DFT results

PBE predicts that the PtAuSn8(0 1 0) surface (space group #21) (17.6 Å thin film) (remark: doubtful) has an average DOS within approximately ±0.2 eV of the Fermi level of 0.470 states/eV per atom. rSCAN gives a 2D sheet of 2H-niobium(IV) sulfide (layer number N = 1) an average DOS within approximately ±0.2 eV of the Fermi level of 0.854 states/eV per atom. LDA gives GeGa2Te4 (space group #160) (remark: doubtful: the k-mesh, or the interpolation on it, may be too coarse) an average DOS within approximately ±0.2 eV of the Fermi level of 0.251 states/eV per atom. PBE gives the (11-20) surface of TaInS2 (space group P-6m2) (8.3 Å film) (remark: doubtful) an average DOS within approximately ±0.2 eV of the Fermi level of 0.571 states/eV per atom. LDA gives a 2D sheet of TiSSe (space group #156) (layer number N = 1) an average DOS within approximately ±0.2 eV of the Fermi level of 0.276 states/eV per atom. PBEsol predicts that C54 TiGe2 (space group Fddd) has an average DOS within approximately ±0.2 eV of the Fermi level of 0.372 states/eV per atom. LDA gives a sheet of CrPt3Se8 (space group P2/m) (1 layer) an average DOS within approximately ±0.2 eV of the Fermi level of 0.514 states/eV per atom, a spin polarization around the Fermi energy of 50.00 % and a largest local spin magnetic moment μ_spin of 2.490 Bohr magnetons. PBEsol gives a film with its surfaces parallel to the (100) planes of rhodium monogermanide (approx. thickness 9 Å, Sb instead of the outermost Ge) an average DOS within approximately ±0.2 eV of the Fermi level of 0.744 states/eV per atom. PBEsol gives a film with its surfaces parallel to the (0001) planes of metallic rhodium (approx. thickness 11 Å, Ru instead of the outermost Rh) an average DOS within approximately ±0.2 eV of the Fermi level of 1.520 states/eV per atom. PBE+D3(BJ) gives a 2D sheet of YTaSe6 (space group #6) (thickness of 2 layers) an average DOS within approximately ±0.2 eV of the Fermi level of 0.243 states/eV per atom. PBEsol gives the monoclinic NiTi(0 1 0) surface (8.0 Å thin film) an average DOS within approximately ±0.2 eV of the Fermi level of 1.098 states/eV per atom. PBEsol predicts that the (110) surface of WMoSi4 (space group Cmme) (5.9 Å film) has an average DOS within approximately ±0.2 eV of the Fermi level of 0.547 states/eV per atom.